Computed values

## In2Sc4O9 (space group P-3c1, No. 165), silver interstitial (Ag_i)
r²SCAN results
change of the cell's net moment with one Ag atom added: 0.00 μB

## Ba2Mg(AsO4)2 (space group P21/c), interstitial Ag
SCAN results
change of the cell's net moment with one Ag atom added: 1 μB